DFT results

compound; symmetry; case; functional; CQ(⁹¹Zr) [MHz]; atomic spin population (Voronoi partitioning) [electrons]
monoclinic ZrO2; P21/c; N on O's site next to Si on Zr's site, charge +2, spin 1/2, on the O site with 3 Zr at a mean 2.09 Å, about C1 symmetry, nucleus: Zr with 6 O at 2.05 to 2.28 Å and 1 N at 2.24 Å, 2.24 Å from the atom with the most spin; r2SCAN on HSE06 geometries; 28.9; -0.010